Computed values

Compound, Space group, System, Theory, Remark, Result
hexagonal SiC, "P6_3mc, no. 186", "mode I cleavage on (0001), hexagonal wurtzite", r²SCAN, this method missed its lab check; may depend on the slab's thickness; leaves out plastic flow and lattice trapping, Griffith critical stress intensity factor K_Ic 1.87 MPa m^0.5
tetragonal Pt2Si, "I4/mmm, no. 139", mode I cleavage on (001), r²SCAN, this method missed its lab check; leaves out plastic flow and lattice trapping, minimum Griffith mode-I fracture toughness over crack-front directions 0.76 MPa m^0.5; Griffith fracture toughness K_Ic (max. over crack front orientations) 0.79 MPa m^0.5